1. orthorhombic MoCl4 (molybdenum tetrachloride) in Cmmm, no. 65: HSE06 largest local spin magnetic moment μ_spin 1.554 Bohr magnetons
2. SrMgCoGa2 in P4/mmm, spins alternating (001) planes: PBEsol largest local spin magnetic moment μ_spin 0.008 Bohr magnetons, ΔE vs. the FM-initialized calculation 2.47 meV per Co atom
3. trigonal RbCrSe2O8 in P-3, no. 147, lattice fixed to that of RbCrS2O8: HSE06 largest local spin magnetic moment μ_spin 2.850 Bohr magnetons
4. cubic Cr2AgS4 in Fd-3m, no. 227, UUDD spin arrangement: AM05 largest local spin magnetic moment μ_spin 2.628 Bohr magnetons, energy relative to the ferromagnetically initialized state 114.2 meV per Cr atom
5. tetragonal Mg2Pt9Ir in P4/mmm, no. 123: LDA (remark: doubtful) largest local spin magnetic moment μ_spin 0.000 Bohr magnetons
6. Cs2LiCoF6 in P-3m1: MS-B86bl largest local spin magnetic moment μ_spin 3.162 Bohr magnetons
7. NbCr2Se5S in Cm, +1% uniaxial strain along [010]: HSE06 largest local spin magnetic moment μ_spin 3.040 Bohr magnetons
8. Na3Mn2SbO6 in C2/m: r²SCAN largest local spin magnetic moment μ_spin 4.501 Bohr magnetons
9. RuAg2Cu3 in P3m1, +2.4% biaxial strain in the (0001) plane, other dimensions held: PBEsol (remark: doubtful) largest local spin magnetic moment μ_spin 0.585 Bohr magnetons, strain energy 17.92 meV/atom
10. tetragonal La2CrAlO6 in P4/mmm, no. 123, lattice fixed to that of Ac2CrAlO6: r2SCAN+rVV10 largest local spin magnetic moment μ_spin 2.478 Bohr magnetons
11. PbCoF4 in C2/m: DD-r2SCANH largest local spin magnetic moment μ_spin 2.817 Bohr magnetons
12. trigonal CuCoRhF6 in P312, no. 149: r²SCAN (remark: doubtful: the run may have ended in a false, metastable or unconverged electronic or spin state) largest local spin magnetic moment μ_spin 2.610 Bohr magnetons
13. orthorhombic Ti3FeO6 in Cmc2_1, no. 36: HSE06 (remark: doubtful) largest local spin magnetic moment μ_spin 3.533 Bohr magnetons
14. tetragonal EuZnSbF in P4/nmm, no. 129: HSE03 largest local spin magnetic moment μ_spin 6.716 Bohr magnetons
15. tetragonal CsTlVF2Br4 in I-4m2, no. 119: HSE06 largest local spin magnetic moment μ_spin 1.002 Bohr magnetons
16. tetragonal AgMn2GaTe4 in I-42m, no. 121, lattice fixed to that of AgCd2GaTe4: HSE06 largest local spin magnetic moment μ_spin 4.509 Bohr magnetons